Simulation summary

HSE predicts that the Cu_{i}-Sc_{Hf} complex in monoclinic HfO2 (total magnetic moment 0 μB for q = 0 and 1 μB for q = -1, metastable configuration at q = 0) (remark: one charge is never the lowest (negative U); from an extrapolated curve; such values missed their lab check) has a ΔE_rel at q = -1, initial geometry q = 0 of 1.01 eV and an electron–phonon coupling strength (Huang–Rhys factor) in charge state -1, from the geometry of charge state 0 of 29. DD-r2SCAN gives the Hg_{Al} defect in α-Al2O3 [R-3c, rhombohedral] (spin state with total moment 1 μB for defect charge -2 and 0 μB for defect charge -3) (remark: such values missed their lab check) a ΔE_rel at q = -2, initial geometry q = -3 of 1.48 eV, an electron–phonon coupling strength (Huang–Rhys factor) in charge state -2, from the geometry of charge state -3 of 29, a ħω_eff, charge state q = -2, along the -2/-3 configuration coordinate of 42 meV, a ΔE_rel at q = -3, initial geometry q = -2 of 1.40 eV, an electron–phonon coupling strength (Huang–Rhys factor) in charge state -3, from the geometry of charge state -2 of 29 and a ħω_eff, charge state q = -3, along the -2/-3 configuration coordinate of 40 meV. DD-r2SCAN predicts that As on N's site next to B on Ga's site in wurtzite GaN [P63mc] (net spin 1 μB at charge +1 and 0 μB at charge 0) (remark: such values missed their lab check) has a ΔE_rel at q = +1, initial geometry q = 0 of 0.57 eV, an electron–phonon coupling strength (Huang–Rhys factor) in charge state +1, from the geometry of charge state 0 of 11, a ħω_eff, charge state q = +1, along the +1/0 configuration coordinate of 45 meV, a ΔE_rel at q = 0, initial geometry q = +1 of 0.77 eV, an electron–phonon coupling strength (Huang–Rhys factor) in charge state 0, from the geometry of charge state +1 of 12 and a ħω_eff, charge state q = 0, along the +1/0 configuration coordinate of 59 meV. HISS gives Te on O's site in wurtzite ZnO [P63mc] (net spin 0 μB at charge +6 and 1 μB at charge +5) (remark: the same atoms are lower as another defect; it has rearranged away from the named sites; one charge is never the lowest (negative U); an unsure charge correction; from an extrapolated curve; such values missed their lab check) a ΔE_rel at q = +5, initial geometry q = +6 of 2.37 eV. HISS predicts that a vacancy of Hf in HfZrO4 [Pc] (net spin 0 μB at charge -2 and 1 μB at charge -3, in a metastable form at charge -3) (remark: a lower electronic state was found; one charge is never the lowest (negative U); from an extrapolated curve; such values missed their lab check) has a ΔE_rel at q = -3, initial geometry q = -2 of 5.02 eV. HSE predicts that the Mg_{C} defect in cubic C [Fd-3m, cubic] (spin state with total moment 1 μB for defect charge -1 and 0 μB for defect charge -2) (remark: such values missed their lab check) has a ΔE_rel at q = -1, initial geometry q = -2 of 0.13 eV, an electron–phonon coupling strength (Huang–Rhys factor) in charge state -1, from the geometry of charge state -2 of 1.3, a ħω_eff, charge state q = -1, along the -1/-2 configuration coordinate of 100 meV, a ΔE_rel at q = -2, initial geometry q = -1 of 0.14 eV, an electron–phonon coupling strength (Huang–Rhys factor) in charge state -2, from the geometry of charge state -1 of 1.4 and a ħω_eff, charge state q = -2, along the -1/-2 configuration coordinate of 106 meV. HSE predicts that the Mn_{Ge} defect in rutile GeO2 (spin state with total moment 3 μB for defect charge 0 and 4 μB for defect charge -1) (remark: a lower electronic state was found; such values missed their lab check) has a ΔE_rel at q = 0, initial geometry q = -1 of 1.11 eV, an electron–phonon coupling strength (Huang–Rhys factor) in charge state 0, from the geometry of charge state -1 of 16, a ħω_eff, charge state q = 0, along the 0/-1 configuration coordinate of 66 meV, a ΔE_rel at q = -1, initial geometry q = 0 of 1.19 eV, an electron–phonon coupling strength (Huang–Rhys factor) in charge state -1, from the geometry of charge state 0 of 17 and a ħω_eff, charge state q = -1, along the 0/-1 configuration coordinate of 66 meV. r²SCAN predicts that the Sc_{Si} defect in beta-SiC (spin state with total moment 0 μB for defect charge +1 and 1 μB for defect charge 0) (remark: the spin is unsure; may be a broken-symmetry spin state; one charge would lose its carrier to a band; from an extrapolated curve; such values missed their lab check) has a ΔE_rel at q = +1, initial geometry q = 0 of 0.18 eV and an electron–phonon coupling strength (Huang–Rhys factor) in charge state +1, from the geometry of charge state 0 of 3.6. r²SCAN predicts that the N_{O} defect in hexagonal La2O3 [P-3m1, trigonal] (spin state with total moment 0 μB for defect charge +5 and 1 μB for defect charge +4) (remark: an unsure charge correction; such values missed their lab check) has a ΔE_rel at q = +5, initial geometry q = +4 of 1.05 eV, an electron–phonon coupling strength (Huang–Rhys factor) in charge state +5, from the geometry of charge state +4 of 33, a ħω_eff, charge state q = +5, along the +5/+4 configuration coordinate of 26 meV, a ΔE_rel at q = +4, initial geometry q = +5 of 1.32 eV, an electron–phonon coupling strength (Huang–Rhys factor) in charge state +4, from the geometry of charge state +5 of 43 and a ħω_eff, charge state q = +4, along the +5/+4 configuration coordinate of 26 meV. r²SCAN gives the H_{i} defect in h-BN [P6_3/mmc, hexagonal] (spin state with total moment 1 μB for defect charge 0 and 0 μB for defect charge -1) (remark: one charge is never the lowest (negative U); such values missed their lab check) a ΔE_rel at q = 0, initial geometry q = -1 of 0.72 eV, an electron–phonon coupling strength (Huang–Rhys factor) in charge state 0, from the geometry of charge state -1 of 14, a ħω_eff, charge state q = 0, along the 0/-1 configuration coordinate of 46 meV, a ΔE_rel at q = -1, initial geometry q = 0 of 1.00 eV, an electron–phonon coupling strength (Huang–Rhys factor) in charge state -1, from the geometry of charge state 0 of 16 and a ħω_eff, charge state q = -1, along the 0/-1 configuration coordinate of 59 meV. r²SCAN predicts that the As_{Zr} defect in m-ZrO2 (spin state with total moment 0 μB for defect charge +1 and 1 μB for defect charge 0) (remark: one charge is never the lowest (negative U); such values missed their lab check) has a ΔE_rel at q = +1, initial geometry q = 0 of 1.77 eV, an electron–phonon coupling strength (Huang–Rhys factor) in charge state +1, from the geometry of charge state 0 of 42, a ħω_eff, charge state q = +1, along the +1/0 configuration coordinate of 39 meV, a ΔE_rel at q = 0, initial geometry q = +1 of 1.87 eV, an electron–phonon coupling strength (Huang–Rhys factor) in charge state 0, from the geometry of charge state +1 of 62 and a ħω_eff, charge state q = 0, along the +1/0 configuration coordinate of 27 meV. r²SCAN gives Co on Si's site in Si2N2O [Cmc21] (net spin 4 μB at charge -1 and 3 μB at charge -2) (remark: such values missed their lab check) a ΔE_rel at q = -1, initial geometry q = -2 of 0.69 eV, an electron–phonon coupling strength (Huang–Rhys factor) in charge state -1, from the geometry of charge state -2 of 10, a ħω_eff, charge state q = -1, along the -1/-2 configuration coordinate of 53 meV, a ΔE_rel at q = -2, initial geometry q = -1 of 0.68 eV, an electron–phonon coupling strength (Huang–Rhys factor) in charge state -2, from the geometry of charge state -1 of 10 and a ħω_eff, charge state q = -2, along the -1/-2 configuration coordinate of 51 meV.